Computed values

According to r2SCAN+SOC, the (010) face of monoclinic Ga$_{2}$PAs in P2$_{1}$/m (13.7 Å thin film) (remark: doubtful: it includes the strain energy of another functional's geometry) has a γ$_{surf}$ of 0.84 J m-2.
According to HSEsol, the (100) face of tetragonal Zr$_{5}$Cu$_{2}$Al in I4/mmm (6.4 Å thin film) has a DOS within ~0.2 eV of E$_{F}$ of 0.727 states/eV per atom.
According to EAM (force field), monoclinic Pt$_{2}$Pd$_{2}$Ni$_{5}$ in C2/m has an atomic volume of 12.5 Å3/atom.
According to rVV10, rhombohedral Cu$_{2}$TeBr$_{6}$ in R$\bar{3}$ has a C$_{33}$ of 25.91 GPa, a C$_{44}$ of 5.28 GPa and a ν$_{VRH}$ of 0.326.
At the HISS level, the (11$\bar{2}$0) face of hexagonal LuTeH in P$\bar{6}$m2 (9.6 Å thin film) shows a valence band maximum below the vacuum level of 5.50 eV.
According to HSE06, monoclinic Sr$_{4}$Zn$_{2}$N$_{2}$AsP in Pm has a calculated band gap of 1.55 eV.
According to r2SCAN, $\mathrm{P_{O}}$ (site 1 of 14) in triclinic La$_{2}$Si$_{2}$O$_{7}$ (lanthanum pyrosilicate) in P1 (1 out of 28) has a total spin magnetic moment of the cell of 1 μB and a maximum atom-resolved spin moment of 0.384 μB.
At the r2SCAN level, the (010) face of orthorhombic BaCu$_{2}$Ga$_{5}$ in Immm (17.7 Å thin film) shows a workfunction of 4.01 eV.
At the PBEsol level, neutral $\mathrm{V_{Sc}}$ in AlB2-type ScZn$_{2}$ (Sc-rich environment, 36 atoms per supercell) shows a formation energy E$_{f}$ of 2.70 eV.
According to r2SCAN+D3(BJ)-ATM, $\mathrm{Rh_{Bi}}$ (site 2 of 2) in monoclinic SrBi$_{2}$O$_{4}$ in C2/m (1 out of 8) has a total spin magnetic moment of the cell of 2 μB and a maximum atom-resolved spin moment of 1.071 μB.
According to HISS, the (001) face of cubic IrAsTe in P2$_{1}$3 (12.3 Å thin film) (remark: doubtful: it includes the strain energy of another functional's geometry) has a γ$_{surf}$ of 1.31 J m-2.
At the SOGGA level, the (100) face of orthorhombic Au$_{2}$Al in Pnma (13.6 Å thin film) (remark: doubtful) shows a DOS within ~0.2 eV of E$_{F}$ of 0.275 states/eV per atom.
According to HISS, the (10$\bar{1}$1) face of hexagonal Mn$_{3}$Ge in P6$_{3}$/mmc (6.0 Å thin film) (remark: doubtful: it includes the strain energy of another functional's geometry) has a γ$_{surf}$ of 0.98 J m-2.
According to LDA, Ba4IrS6 in R-3c (remark: doubtful: the average over energy may be far from the value at the Fermi level itself, and can even change the other way) has a DOS within ~0.4 eV of E$_{F}$ of 0.588 states/eV per atom.
At the HSE06 level, trigonal TaMoAs$_{2}$ in P$\bar{3}$m1 (remark: doubtful: it includes the strain energy of another functional's geometry) shows a ΔE$_{f}$ of -0.42 eV/atom.
At the HSE06 level, the (100) face of tetragonal CdZn$_{2}$SeTe$_{2}$ in I$\bar{4}$m2 (6.4 Å thin film) shows a CBM depth below vacuum of 3.57 eV.